When one impact of a neutral 15 eV Ar atom on Si(100)-2×1 fully covered by Cl-Si-Si-Cl dimers (incident along the normal, aimed at a point 0.1 Å from the middle of the widest gap between the top atoms, on a line that passes 1.90 Å from Si 1.2 Å below the top and 0.15 Å from Si 2.5 Å below the top, slab at 0 K) is calculated with r²SCAN molecular dynamics (remark: not checked against measurements; one trajectory, not a mean), the outgoing angle of the reflected argon atom with respect to the surface normal is 1 ° and the scattering angle of reflected Ar relative to the incident direction is 179 °.
When a Ga atom (bonded to 4 O at 1.84 to 1.91 Å) (the lower in coupling of 2 such) in amorphous phase of In-Ga-Zn-O with 1:3:6 cation stoichiometry (defect-free, melt-quenched sample 3) is calculated with HSE06 on r²SCAN geometries (remark: such values missed their lab check; a learned potential made the glass), the ⁷¹Ga quadrupolar coupling constant C_Q is -5.4 MHz.
When the gas-phase dissociation Ru(C2H4)⁺ → Ru + C2H4⁺ is calculated with ωB97M-V//ωB97X-D3(BJ) (remark: not checked against measurements; an atom's spin-orbit lowering may be too small), the 0 K dissociation energy is 5.07 eV.
When dissociative electron attachment to gas-phase ZnCl(NH2) yielding Cl⁻ and Zn(NH2) is calculated with B2GP-PLYP-D3(BJ)//ωB97X-D3(BJ) (remark: not checked against measurements), the thermodynamic energy threshold E_thr at 0 K is 1.02 eV.
When the etch step (*O)2SiF2 + CF2(g) → (*O)SiF2-CF2-*O (CF2 inserting into the Si-O back bond; once the site has reacted with 1 HF) on OH-terminated amorphous SiO2 (4.1 OH nm⁻²) (site starting with two Si–F bonds (1.57, 1.58 Å) and two Si–O bonds (1.59, 1.61 Å) on one Si, rupture of the 1.61 Å bond, 1.45 nm² per cell) is calculated with r²SCAN+rVV10 (remark: one patch of a glass that a learned potential made; one site of one small amorphous model; the surface is metastable, as it has a lower form), the newly formed Si–C bond distance in the product state is 1.91 Å and the newly formed O–C bond distance in the product state is 1.36 Å.
When GeO2 in its anatase form (I41/amd, cell relaxed at zero pressure, axes as in ideal anatase with a ≤ b) is calculated with r²SCAN+rVV10 (remark: this method missed its lab check), the frequency of the soft mode polarized along a is 322 cm^-1, the soft-mode frequency (E ∥ b) is 322 cm^-1, the frequency of the soft mode polarized along c is 527 cm^-1, the soft-mode fraction of the ionic dielectric constant along a is 0.69, the soft-mode dielectric strength normalised to the sum over all polar phonons (E ∥ b) is 0.69 and the fractional soft-mode contribution to ε_ion along c is 1.
We ran PBEsol at r²SCAN's lattice on the Be–B complex (Be_Al–B_Al) in wurtzite AlN (q = -1, point group C1) and found that its mean B–N distance (defect B to 2 N neighbours) is 1.641 Å and its mean Be–N distance (defect Be to 2 N neighbours) is 1.792 Å.
When Pt adlayer on PtSi(011) with Si termination, indexed with b < a < c (slab area 1.58 × 10⁻¹⁴ cm² per cell) is calculated with rev-vdW-DF2 (remark: not checked against measurements; lies above a mixture of thinner and denser layers in rev-vdW-DF2), the integral formation energy per adsorbate at 2.5 nm⁻², Pt(s) reference is 0.22 eV.
When one impact of a neutral 50 eV Ar atom on bare monoclinic HfO2(-111) (incident along the normal, on a line that passes 0.80 Å from O 1.2 Å below the top and 1.59 Å from Hf 1.2 Å below the top, slab at 0 K) is calculated with r²SCAN (remark: not checked against measurements; one trajectory, not a mean), the lasting energy change (of the relaxed slab holding the Ar and whatever left it, at rest, over the untouched slab and the free projectile) is 5.31 eV.
We ran HSE06 on r²SCAN geometries on an In atom (bonded to 5 O; 2.59 Å from the defect) at interstitial H (charge +1; as a hydroxyl; nearest metals In at 2.6 Å, In at 2.6 Å, In at 2.9 Å, Ga at 3.1 Å and In at 3.1 Å) in underdense amorphous InGaZnO4 of density 5.24 g/cm³ (remark: such values missed their lab check, which had only other elements; a learned potential made the glass) and found that its indium-115 quadrupolar coupling C_Q is 228 MHz.
We ran r²SCAN + a Boltzmann size-effect model on ScCu2Si2 (space group I4/mmm) (monocrystalline with (111) top facet, current flow along [1-10], zero surface specularity) (remark: not checked against measurements; its bulk resistivity comes from a calculation that missed its lab check) and found that its thin-film resistivity at 295 K and 5 nm thickness is 22.8 uOhm cm, its thin-film resistivity at 295 K and 10 nm thickness is 16.3 uOhm cm and its thin-film resistivity at 295 K and 20 nm thickness is 12.8 uOhm cm.
We ran ωB97X-D3(BJ) on gaseous Rh(thd)(CO)⁺ (doublet, cation of: carbonyl(2,2,6,6-tetramethyl-3,5-heptanedionato)rhodium) and found that its ZPVE is 7.992 eV.
When the ligand transfer F* + AlCl(CH3)2 → CH3* + AlFCl(CH3), which hands CH3 to a top Hf atom (originally bonded to 6 F) on amorphous HfOF2 (1.39 nm² cell) is calculated with ωB97M-V//r²SCAN+rVV10 (remark: r2SCAN+rVV10 missed its lab check on barriers; a higher saddle may lie on the way; a lower path may exist; one site of one small amorphous model; the barrier may be largely the molecule's release from another site), the forward activation barrier starting from the adsorbed reactant is 1.24 eV, the relative energy of the transition state, with the separated reactants as zero is -0.78 eV, the reverse barrier from the adsorbed products is 1.41 eV and the overall energy barrier, desorption included (largest energy rise from any state to any later state) is 2.55 eV.
When a C vacancy with 3 N in place of 3 Si beside it (charge +2; spin moment 1 μB; 3.7 Å into the 4H-SiC from the interface at the Si face (0001) of 4H-SiC; nearest its centre are C at 1.7 Å, Si at 2.1 Å and N at 2.4 Å) in a stack of 4H-SiC/SiO2 heterostructure formed on the polar faces is calculated with PBEsol on HSE06 geometries (remark: atoms' shifts narrowly missed their lab check; one small model of the interface; includes a wider rearrangement of the stack; atoms move off their sites), the C 1s ΔBE due to the defect (initial state, single atom, r = 6.3 Å from the defect centre) is 0.41 eV.
We ran ωB97M-V//ωB97X-D3(BJ) on the gas-phase dissociative electron attachment e⁻ + Mg(NH2)(OtBu) → Mg(OtBu) + NH2⁻ (remark: not checked against measurements) and found that its thermodynamic energy threshold E_thr at 0 K is 2.97 eV.
We ran HSE06 on the Ga self-interstitial in monoclinic Ga2O3 (spin magnetic moments of 0 and 1 μB in charge states +3 and +2, respectively) (remark: one charge is never the lowest (negative U); the host also self-traps holes; from an extrapolated curve; such barriers missed their lab check, and real ones can be far lower) and found that its Marcus barrier for hole capture in charge state +2 is 0.76 eV.
When an In atom (neighbours O at 2.05, 2.10, 2.11, 2.19 and 2.21 Å; nearest metal Zn at 2.98 Å; 5.01 Å from the defect) at an O vacancy holding one H (charge 0; as H on metal; the missing O was bonded to 3 In and 1 Ga; nearest metals In at 2.0 Å, Ga at 2.1 Å, In at 2.2 Å, In at 2.3 Å and Zn at 3.2 Å) in amorphous phase of In-Ga-Zn-O with 3:1:2 cation stoichiometry is calculated with r²SCAN (remark: not checked against measurements; a learned potential made the glass; it may ionize in a larger cell; this method's Ga and In couplings were 30 to 70% too small in two measured radicals; the isotropic part lacks core polarization; this form is never the stable one in HSE06), the A_iso(¹¹⁵In) is 74.2 MHz, the smallest-magnitude principal value of the ¹¹⁵In hyperfine tensor is 72.1 MHz, the ¹¹⁵In hyperfine coupling tensor principal component (intermediate in magnitude) is 72.4 MHz and the largest-magnitude principal value of the ¹¹⁵In hyperfine tensor is 78.0 MHz.
When interstitial F in Si2CN4 (space group Aea2) (μ_i = μ_i(pure element) for every species) is calculated with rev-vdW-DF2 with HSE06 band edges (remark: a lower state may be missing; not checked against measurements), the defect formation energy with E_F halfway between the VBM and CBM is -2.40 eV and the defect charge state q (E_F at midgap) is -1 e.
We ran r²SCAN+rVV10 on polar Pca2₁ ZrO2 with cation-site Ga and anion-site F fractions of 12.5% and 6.25% respectively (stress-free, single Zr28Ga4O60F4 special quasirandom structure, collective polarization reversal through the nonpolar tetragonal intermediate) (remark: not checked against measurements) and found that its ΔE_sw (switching barrier) is 39.0 meV per formula unit, its energy difference between the reversed and initial states at fixed dopant positions is 38.5 meV per formula unit and its spontaneous polarisation along c, taken as half the switched charge is 36.0 μC/cm2.
When an O atom (bonded to 1 In and 2 Ga; 4.00 Å from the defect) at interstitial H (charge -1; as H on metal; nearest metals In at 2.0 Å, Ga at 2.1 Å, In at 2.2 Å, Ga at 2.6 Å and Ga at 3.0 Å) in amorphous phase of In-Ga-Zn-O with 2:2:1 cation stoichiometry is calculated with r²SCAN (remark: such values missed their lab check; a learned potential made the glass; usually not the lowest form at this charge), the ¹⁷O C_Q is -4.39 MHz and the EFG asymmetry parameter η is 0.80.
We ran PBE0-D3(BJ)//ωB97X-D3(BJ) on the gas-phase ion-pair formation e⁻ + MoMe(CO)3 → Mo(CO)3⁺ + CH3⁻ + e⁻ (remark: not checked against measurements) and found that its thermodynamic energy threshold E_thr at 0 K is 9.81 eV.
We ran a mean-field microkinetic model on r²SCAN+rVV10//rev-vdW-DF2 (worse than guessing on published processes) on thermal ALD of RhAl on Al/Rh-terminated RhAl(110) from [RhCl(PF3)2]2, then Al(N(CH3)2)3, then H2 (doses: 10 Pa for 2 s then 100 Pa for 10 s then 100 Pa for 10 s, with 5 s purges) (remark: this model missed its lab check; growth from the precursor alone may be false; self-limited growth) and found that its net Al atom uptake per ALD cycle at 300 °C is 23 atoms/nm² and its net Rh atom uptake per ALD cycle at 300 °C is 23 atoms/nm².
When SiH3N(CH3)2 adsorbed on tetragonal MoSi2(110) with mixed Mo/Si termination is calculated with rev-vdW-DF2 (remark: this method missed its lab check on binding energies; some starts fell apart, so it may be short-lived), the adsorption Gibbs free energy ΔG_ads(T, p) at T = 200 °C and p = 10 Pa, harmonic approximation is -0.42 eV, the adsorption Gibbs free energy ΔG_ads(T, p) at T = 300 °C and p = 10 Pa, harmonic approximation is -0.14 eV and the adsorption Gibbs free energy ΔG_ads(T, p) at T = 400 °C and p = 10 Pa, harmonic approximation is 0.14 eV.
We ran r²SCAN+rVV10 on monoclinic P21/c ZrO2 with 6.25% Y substitution on the cation sublattice and, on the O sublattice, 1.56% charge-compensating plus 1.56% uncompensated vacancies (zero pressure, one Zr30Y2O62 SQS) (remark: not checked against measurements) and found that its shortest lattice parameter of the pseudocubic cell is 5.165 Å, its intermediate axis length of the pseudocubic unit cell is 5.226 Å and its length of the longest pseudocubic cell edge is 5.320 Å.